When a Ge vacancy near the SiO2/Si0.5Ge0.5(001) interface (Si0.5Ge0.5 strained to Si) (6.4 Å into the Si0.5Ge0.5 from interface 1, at a site bonded to 2 Ge + 2 Si) is calculated with HSE06 (remark: one site in one model; one charge is only metastable; a nearby site is lower; a lower state of another sort isn't counted; this method missed its lab check), the vertical transition level relative to the valence band maximum of Si0.5Ge0.5, q = +1 → 0 is -0.15 eV, the E(q = 0, geometry of q = +1) − E(q = 0, relaxed geometry) is 0.22 eV and the ΔQ between the relaxed geometries of charge states +1 and 0 is 8.5 amu^½ Å.